First-principles data

According to DFT (r2SCAN), Mn incorporated on the Al sublattice (MnAl) in B2 ruthenium aluminide (remark: not checked against measurements) has a V_rel of -0.2 Å^3, a local moment of the impurity atom of 3.0 μ_B, a total magnetization change on defect formation of 1.9 μ_B, a strain derivative of the formation energy under tensile biaxial strain in the (001) plane of 4 meV/% and a strain coefficient of the formation energy for uniaxial stress along [100], tension positive of 1 meV/%.

According to HSE06 on r2SCAN geometries, the recoil ejection of SiF3 from the surface of Si0.5Ge0.5(100)-(2×1), with one H on each dimer atom, then modified (added HF: 2.4 per nm²) (kick along the outward normal to the group SiF3 as a whole, which has 1 Si-Ge bond to the surface and whose Si lies 1.01 Å below the highest atom, 1.22 nm² cell at 0 K) (remark: not checked against measurements) has a single-point removal energy of neutral SiF3 with no geometry optimization of 2.95 eV.

At the PBEsol at r2SCAN's lattice level, a H interstitial defect (H(i)) in indium phosphide (InP) (charge +1, C3v symmetry, local vibrational mode: the highest of 4 found about its light atoms, mainly a stretch of P-H) (remark: further local modes may be missing) shows a harmonic wavenumber for a supercell of 64 lattice sites with single-k-point sampling of 2266 cm⁻¹.

According to ωB97M-V//ωB97X-D3(BJ), the gas-phase dissociation Zr(NH2)3(NMe2)⁻ → Zr(NH2)2(NMe2) + NH2⁻ (remark: not checked against measurements; more diffuse functions might bind the anion more; the ion is at best metastable) has a dissociation energy D_0 of 3.00 eV.

At the r2SCAN+rVV10 level, the reaction NH3(g) + CH3* → NH2* + CH4(g) (exchange with a surface group; the molecule's H atom bonds to the surface group's C atom, and the rest of the molecule stays on the surface) at a surface Ga atom on otherwise H-terminated GaN(0001) with one Sc atom substituted at the nearest equivalent top-layer site not bonded to the reaction site (0.75 ML H coverage, H on an adjacent Ga, 1.05 nm² surface cell) (remark: the surface rearranged as it relaxed) shows a d(H–C) at the TS (bond formed) of 1.27 Å, a transition-state interatomic distance of the N–H bond broken in the reaction of 1.55 Å, a transition-state interatomic distance of the Ga–C bond broken in the reaction of 2.21 Å and a lower bound on the imaginary mode frequency at the first-order saddle point of 844 cm⁻¹.

According to B2GP-PLYP-D3(BJ)//ωB97X-D3(BJ), the AlCl3⁻ + AsH3⁺ ion-pair channel of gas-phase AlCl3(AsH3) under electron impact (remark: not checked against measurements) has a thermochemical reaction threshold ΔE(0 K) of 9.03 eV.

At the scalar-relativistic r2SCAN level, an isolated pair of neutral Na and Sr atoms (lowest electronic state found, relative to the separate atoms) (remark: not checked against measurements) shows a V(r = 3 Å) of 0.130 eV, a V(r = 3.25 Å) of -0.144 eV and a V(r = 3.5 Å) of -0.283 eV.

At the transition-state theory on optB88-vdW//r2SCAN+rVV10 level, trimethoxy(propyl)silane adsorbed on amorphous WO3 with 4.1 OH per nm² (a model of tungsten's native oxide) (1.46 nm² cell) (remark: not checked against measurements; one patch of a glass that a learned potential made) shows an Arrhenius activation energy E_a,des for desorption of the intact molecule, T = 250 °C of 1.30 eV, a 150 °C rate constant for desorption as the intact molecule, as log10(k/s⁻¹) of 4.3, a 250 °C rate constant for desorption as the intact molecule, as log10(k/s⁻¹) of 7.3, a 350 °C rate constant for desorption as the intact molecule, as log10(k/s⁻¹) of 9.3 and a 450 °C rate constant for desorption as the intact molecule, as log10(k/s⁻¹) of 10.8.